At the r²SCAN on HSE06 geometries level, a magnesium dopant on a hafnium site paired with a sulfur dopant on an oxygen site in monoclinic HfO2 (charge +1, spin 1/2, on the O site with 3 Hf at a mean 2.08 Å, about C1 symmetry, nucleus: Mg with 6 O at 2.00 to 2.47 Å and 1 S at 2.43 Å, part of the defect, 2.43 Å from the atom with the most spin) (remark: this charge is never the stable one) shows a net unpaired spin inside the atomic Voronoi polyhedron of -0.002 electrons. According to HSE06, a magnesium dopant on a silicon site paired with a vanadium dopant on a silicon site in 4H-SiC (4H polytype, charge -2, spin 1/2, on the quasi-cubic site of Si and the quasi-cubic site of Si, about C1 symmetry, nucleus: Si with 4 C at 1.81 to 1.90 Å, 3.1 Å from the atom with the most spin) has a net unpaired spin inside the atomic Voronoi polyhedron of 0.006 electrons, an integrated s spin density inside the atomic PAW sphere of 0.003 electrons, a PAW-sphere p spin population of the atom of 0.005 electrons and a d-orbital spin population in the atom's PAW sphere of -0.002 electrons. According to PBEsol on HSE06 geometries, La on Zr's site next to a vacancy of O in HfZrO4 (Pc) (polar orthorhombic phase, Hf and Zr in alternate (001) planes, charge 0, spin 1/2, on the O site with 1 Hf and 2 Zr at a mean 2.11 Å, about C1 symmetry, nucleus: Hf with 7 O at 2.03 to 2.26 Å, 3.51 Å from the atom with the most spin) has a net unpaired spin inside the atomic Voronoi polyhedron of 0.008 electrons.